At the DFT-HSE06 level, tetragonal W<sub>5</sub>NbRh<sub>2</sub> intermetallic in P-4m2 shows an electronic density of states near the Fermi level (within about 0.2 eV) of 0.816 states/eV per atom.